| Crystal | System | Theory | Remark | Segregation energy relative to a substitutional site in bulk Mo (negative = favorable segregation) [eV] |
|---|---|---|---|---|
| Nb at the Σ9 (114)[1-10] symmetric tilt grain boundary in bcc Mo | substituting for Mo 2.9 Å from the boundary plane, one solute atom per 0.84 nm² | DFT (r2SCAN) | this method missed its lab check | 0.05 |